Computed values

Substitutional zirconium on the yttrium site in orthorhombic Y2W3O12 was studied in r2SCAN with HSE06 band edges, where its PL band width W(300 K) for hole capture by the 0 state equals 0.50 eV.
An aluminum-site vacancy in ordered In0.25Al0.75As [P-43m, cubic] was studied in r2SCAN with HSE06 band edges, where its FWHM at room temperature of the luminescence from electron capture by a centre of charge -1 equals 0.24 eV.